MnPd2Pt9 (P4/mmm); LDA (VWN); density of states within about 0.4 eV of the Fermi energy 1.309 states/eV per atom; spin polarisation near the Fermi level 12.03 %; maximum atom-resolved spin moment 3.652 μB